DFT results

crystal; symmetry; system; functional; result; lab value
zirconium silver phosphide Zr6AgP2; P-62m; -; WC; DOS near EF (about ±0.2 eV) 0.899 states/eV per atom; -
intermetallic Fe3Al; Fm-3m; -1% (001) biaxial strain; r²SCAN+SOC; "DOS near EF (about ±0.2 eV) 0.800 states/eV per atom; largest on-site spin moment 2.631 μB; largest absolute orbital contribution to an atom's magnetic moment 0.084 μB"; unstrained Fe3Al (ordered bcc, Fm-3m): ordered moment = 2.14 μB (for Fe, Fe site with eight Fe neighbours)
ordered Zr0.5Ti0.5Se1.5Te0.5; P3m1; -; rVV10; "DOS near EF (about ±0.2 eV) 0.273 states/eV per atom; Voigt–Reuss–Hill shear modulus 21.01 GPa; VRH-averaged elastic modulus E 52.32 GPa; elastic modulus C11 94.75 GPa; elastic modulus C12 23.01 GPa; elastic modulus C13 12.93 GPa"; -
aluminum rhodium nickel carbide AlRh2NiC; P4/mmm; -; GGA-PBEsol; "DOS near EF (about ±0.2 eV) 0.676 states/eV per atom; Voigt–Reuss–Hill shear modulus 68.76 GPa; VRH-averaged elastic modulus E 188.5 GPa; elastic modulus C11 424.7 GPa; elastic modulus C12 174.6 GPa; elastic modulus C13 155.1 GPa"; -